Task: estimate the LDA result for ordered In0.2Al0.8P0.6Sb0.4 in R3m.
Answer: calculated widest gap near the Fermi level 0.391 eV and calculated gap between filled and empty levels 0.391 eV